According to PBE, FeNiS4 (No. 10) (uniaxially strained by -1% along [100]) has a computed VBM–CBM gap of 0.00 eV.

At the r2SCAN level, La2Ti2O7 (Cmc21) (+2.4% shear strain between [010] and [100]) shows a mean nearest-neighbour (NN) spacing of 1.971 Å, a shortest bond length from La to its first coordination sphere of 2.415 Å and a maximum distance from La to its first-shell neighbors of 3.091 Å.

According to PBE, Na2Ti2Sb2O (No. 139) (biaxially strained by +3.6% in the (110) plane) has a magnetic moment of 0.00 μB per atom.

At the revPBE level, Hf2N2S (No. 194) shows a CBM effective mass of 0.45 m₀.